LAK on r2SCAN geometries gives a hydroxyl's H at interstitial H (charge +1) in low-density non-crystalline InGaZnO$_{4}$ (mass density 5.24 g/cm³) (remark: such values missed their lab check, which had only other elements; a learned potential made the glass; some sites aren't minima in HSE06; some sites include a lasting rearrangement of the glass) a size of the quadrupole coupling C_Q of ²H (mean over the 5 sites where its O is bonded to 1 In and 1 Ga) of 0.274 MHz and a size of the quadrupole coupling C_Q of ²H (mean over the 3 sites where its O is bonded to 3 Zn) of 0.270 MHz. HSE06 on r2SCAN geometries predicts that an H on metal at an O vacancy holding two H (charge +2) in amorphous Ga-Zn oxide (Ga:Zn = 1:5) (remark: such values missed their lab check, which had only other elements; a learned potential made the glass; some sites include a lasting rearrangement of the glass) has a size of the quadrupole coupling C_Q of ²H (mean over 7 sites) of 0.058 MHz, a size of the quadrupole coupling C_Q of ²H (lowest of 7 sites) of 0.041 MHz, a size of the quadrupole coupling C_Q of ²H (highest of 7 sites) of 0.074 MHz, a scatter (1σ) of the size of the quadrupole coupling C_Q of ²H (over 7 sites) of 0.013 MHz, a size of the quadrupole coupling C_Q of ²H (mean over the 4 sites where it's bonded to 1 Ga and 1 Zn) of 0.068 MHz and a size of the quadrupole coupling C_Q of ²H (mean over the 3 sites where it's bonded to 2 Zn) of 0.045 MHz. DFT-r2SCAN gives an H on metal at an O vacancy holding one H (charge -1; with two electrons trapped on metals) in amorphous InGaZnO_x (In/Ga/Zn molar ratio 1/3/6) (remark: such values missed their lab check, which had only other elements; a learned potential made the glass; some sites may ionize in a larger cell; some sites aren't minima in HSE06; some sites include a lasting rearrangement of the glass; most sites are probably less stable than at charge +1) a size of the quadrupole coupling C_Q of ²H (mean over the 6 sites where it's bonded to 1 In and 1 Zn) of 0.065 MHz and a size of the quadrupole coupling C_Q of ²H (mean over the 11 sites where it's bonded to 2 Zn) of 0.062 MHz. HSE06 on r2SCAN geometries predicts that a hydroxyl's H at interstitial H (charge +1) in amorphous InGaZnO_x (In/Ga/Zn molar ratio 2/2/1) (remark: such values missed their lab check, which had only other elements; a learned potential made the glass; some sites include a lasting rearrangement of the glass) has a size of the quadrupole coupling C_Q of ²H (mean over the 4 sites where its O is bonded to 3 In) of 0.220 MHz. DFT-r2SCAN predicts that an H on metal at interstitial H (charge -1) in amorphous In-Ga-Zn oxide (In:Ga:Zn = 1:1:2) (remark: such values missed their lab check, which had only other elements; a learned potential made the glass; some sites include a lasting rearrangement of the glass; most sites probably have a lower form) has a size of the quadrupole coupling C_Q of ²H (mean over 33 sites) of 0.060 MHz, a size of the quadrupole coupling C_Q of ²H (lowest of 33 sites) of 0.031 MHz, a size of the quadrupole coupling C_Q of ²H (highest of 33 sites) of 0.108 MHz, a scatter (1σ) of the size of the quadrupole coupling C_Q of ²H (over 33 sites) of 0.021 MHz, a size of the quadrupole coupling C_Q of ²H (mean over the 8 sites where it's bonded to 1 Ga and 1 Zn) of 0.069 MHz and a size of the quadrupole coupling C_Q of ²H (mean over the 4 sites where it's bonded to 1 In and 1 Ga) of 0.073 MHz. LAK on r2SCAN geometries gives an H on metal at interstitial H (charge -1) in a-Ga-Zn-O (cation ratio Ga:Zn = 2:1) (remark: such values missed their lab check, which had only other elements; a learned potential made the glass; some sites include a lasting rearrangement of the glass; most sites probably have a lower form) a size of the quadrupole coupling C_Q of ²H (mean over 32 sites) of 0.072 MHz, a size of the quadrupole coupling C_Q of ²H (lowest of 32 sites) of 0.044 MHz, a size of the quadrupole coupling C_Q of ²H (highest of 32 sites) of 0.092 MHz, a scatter (1σ) of the size of the quadrupole coupling C_Q of ²H (over 32 sites) of 0.013 MHz, a size of the quadrupole coupling C_Q of ²H (mean over the 10 sites where it's bonded to 1 Ga) of 0.078 MHz and a size of the quadrupole coupling C_Q of ²H (mean over the 5 sites where it's bonded to 2 Ga) of 0.078 MHz. LAK on r2SCAN geometries gives a hydroxyl's H at interstitial H (charge -1; with two electrons trapped on metals) in amorphous In-Ga-Zn oxide (In:Ga:Zn = 2:1:1) (remark: such values missed their lab check, which had only other elements; a learned potential made the glass; most sites may ionize in a larger cell; some sites aren't minima in HSE06; most sites include a lasting rearrangement of the glass; most sites are probably less stable than at charge +1) a size of the quadrupole coupling C_Q of ²H (mean over 33 sites) of 0.237 MHz, a size of the quadrupole coupling C_Q of ²H (lowest of 33 sites) of 0.088 MHz, a size of the quadrupole coupling C_Q of ²H (highest of 33 sites) of 0.301 MHz, a scatter (1σ) of the size of the quadrupole coupling C_Q of ²H (over 33 sites) of 0.050 MHz and a size of the quadrupole coupling C_Q of ²H (mean over the 6 sites where its O is bonded to 2 In and 1 Zn) of 0.253 MHz. HSE06 on r2SCAN geometries gives an H on metal at an O vacancy holding one H (charge +1) in amorphous InGaZnO_x (In/Ga/Zn molar ratio 3/1/2) (remark: such values missed their lab check, which had only other elements; a learned potential made the glass; some sites aren't minima in HSE06; some sites include a lasting rearrangement of the glass) a size of the quadrupole coupling C_Q of ²H (mean over the 3 sites where it's bonded to 1 In and 1 Ga) of 0.061 MHz. DFT-r2SCAN predicts that an H on metal at an O vacancy holding two H (charge +2) in a-Ga-Zn-O (cation ratio Ga:Zn = 1:2) (remark: such values missed their lab check, which had only other elements; a learned potential made the glass; some sites include a lasting rearrangement of the glass) has a size of the quadrupole coupling C_Q of ²H (mean over 7 sites) of 0.059 MHz, a size of the quadrupole coupling C_Q of ²H (lowest of 7 sites) of 0.030 MHz, a size of the quadrupole coupling C_Q of ²H (highest of 7 sites) of 0.081 MHz and a scatter (1σ) of the size of the quadrupole coupling C_Q of ²H (over 7 sites) of 0.017 MHz. LAK on r2SCAN geometries gives an H on metal at interstitial H (charge -1) in amorphous InGaZnO_x (In/Ga/Zn molar ratio 3/1/1) (remark: such values missed their lab check, which had only other elements; a learned potential made the glass; some sites aren't minima in HSE06; some sites include a lasting rearrangement of the glass; most sites probably have a lower form) a size of the quadrupole coupling C_Q of ²H (mean over the 8 sites where it's bonded to 1 In and 1 Zn) of 0.060 MHz. LAK on r2SCAN geometries predicts that an H on metal at an O vacancy holding one H (charge -1; with two electrons trapped on metals) in amorphous In-Ga-Zn oxide (In:Ga:Zn = 1:4:1) (remark: such values missed their lab check, which had only other elements; a learned potential made the glass; some sites may ionize in a larger cell; some sites include a lasting rearrangement of the glass; most sites are probably less stable than at charge +1) has a size of the quadrupole coupling C_Q of ²H (mean over the 5 sites where it's bonded to 1 Ga and 1 Zn) of 0.071 MHz. DFT-r2SCAN gives a hydroxyl's H at interstitial H (charge +1) in amorphous InGaZnO_x (In/Ga/Zn molar ratio 3/2/1) (remark: such values missed their lab check, which had only other elements; a learned potential made the glass; some sites include a lasting rearrangement of the glass) a size of the quadrupole coupling C_Q of ²H (mean over 32 sites) of 0.233 MHz, a size of the quadrupole coupling C_Q of ²H (lowest of 32 sites) of 0.137 MHz, a size of the quadrupole coupling C_Q of ²H (highest of 32 sites) of 0.290 MHz, a scatter (1σ) of the size of the quadrupole coupling C_Q of ²H (over 32 sites) of 0.039 MHz, a size of the quadrupole coupling C_Q of ²H (mean over the 3 sites where its O is bonded to 1 Ga and 1 Zn) of 0.255 MHz and a size of the quadrupole coupling C_Q of ²H (mean over the 4 sites where its O is bonded to 2 In) of 0.234 MHz. DFT-r2SCAN gives an H on metal at an O vacancy holding two H (charge 0) in amorphous InGaZnO_x (In/Ga/Zn molar ratio 4/1/1) (remark: such values missed their lab check, which had only other elements; a learned potential made the glass; some sites include a lasting rearrangement of the glass) a size of the quadrupole coupling C_Q of ²H (mean over 14 sites) of 0.051 MHz, a size of the quadrupole coupling C_Q of ²H (lowest of 14 sites) of 0.016 MHz, a size of the quadrupole coupling C_Q of ²H (highest of 14 sites) of 0.077 MHz, a scatter (1σ) of the size of the quadrupole coupling C_Q of ²H (over 14 sites) of 0.019 MHz, a size of the quadrupole coupling C_Q of ²H (mean over the 7 sites where it's bonded to 2 In) of 0.059 MHz and a size of the quadrupole coupling C_Q of ²H (mean over the 3 sites where it's bonded to 3 In) of 0.028 MHz. LAK on r2SCAN geometries predicts that an H on metal at an O vacancy holding two H (charge +2) in amorphous InGaZnO_x (In/Ga/Zn molar ratio 2/1/3) (remark: such values missed their lab check, which had only other elements; a learned potential made the glass; some sites include a lasting rearrangement of the glass) has a size of the quadrupole coupling C_Q of ²H (mean over 7 sites) of 0.055 MHz, a size of the quadrupole coupling C_Q of ²H (lowest of 7 sites) of 0.029 MHz, a size of the quadrupole coupling C_Q of ²H (highest of 7 sites) of 0.068 MHz and a scatter (1σ) of the size of the quadrupole coupling C_Q of ²H (over 7 sites) of 0.013 MHz. LAK on r2SCAN geometries predicts that an H on metal at an O vacancy holding one H (charge -1; with two electrons trapped on metals) in a-Ga-Zn-O (cation ratio Ga:Zn = 5:1) (remark: such values missed their lab check, which had only other elements; a learned potential made the glass; some sites include a lasting rearrangement of the glass) has a size of the quadrupole coupling C_Q of ²H (mean over the 8 sites where it's bonded to 1 Ga and 1 Zn) of 0.067 MHz. DFT-r2SCAN gives an H on metal at an O vacancy holding one H (charge +1) in amorphous InGaZnO_x (In/Ga/Zn molar ratio 5/1/6) (remark: such values missed their lab check, which had only other elements; a learned potential made the glass; some sites include a lasting rearrangement of the glass) a size of the quadrupole coupling C_Q of ²H (mean over the 6 sites where it's bonded to 1 In and 1 Zn) of 0.047 MHz.